First-principles data

Formula & Symmetry & Case & Functional & Remark & Result \\
\hline
Cu2InBS4 & I-4 & - & LDA & doubtful: it includes the strain energy of another functional's geometry & ΔH$_{f}$ -0.52 eV per atom \\
SrMoFeP$_{2}$ (strontium molybdenum iron phosphide) & I-4m2 & - & TPSS & - & net magnetic moment μ 0.48 μ_B/atom \\
LuGaO$_{3}$ (lutetium gallium oxide) & Pm-3m & - & MACE-MPA-0 (machine-learned potential) & - & volume 11.0 Å³/atom \\
C$_{16}$H$_{24}$F$_{4}$CuN$_{2}$ & C2 & - & HSE06+D3 & - & theoretical E$_{g}$ 4.37 eV \\
GaB$_{4}$As$_{3}$PSb & P1 & -2% biaxial strain in the (100) plane & r²SCAN & - & a 5.039 angstrom; unit-cell edge length b 5.982 angstrom; unit cell dimension c 5.994 angstrom; ρ 5.376 g/cm³; avg. NN distance r$_{NN}$ 2.063 angstrom; shortest Sb–neighbor distance in the first coordination shell 2.242 angstrom \\
Zn6Se4TeS & C222 & - & LDA & - & ΔH$_{f}$ -0.57 eV per atom \\
USbS & P4/nmm & - & GGA-PBEsol & - & ΔH$_{f}$ -0.88 eV per atom \\
intermetallic YAgCuIn & F-43m & - & r²SCAN & - & volume 19.6 Å³/atom \\